According to r²SCAN, LaTlOSe (No. 11) has a ΔEf of -2.15 eV atom⁻¹.
According to r²SCAN+rVV10, CuAc2CsS4 (No. 63) has a ρ_calc of 5.58 g/cm^3, an energy above the lowest-energy combination of other phases of 3 meV per atom and a cohesive energy (E_coh) of 5.06 eV atom⁻¹.
According to r²SCAN, Ag6Cs12F19 (No. 11) has a ρ_calc of 5.05 g/cm^3, an energy above the lowest-energy combination of other phases of 44 meV per atom and a cohesive energy (E_coh) of 3.41 eV atom⁻¹.
According to r²SCAN+U, Ac2MnFeO6 (P-1) has a calculated direct band gap of 1.61 eV.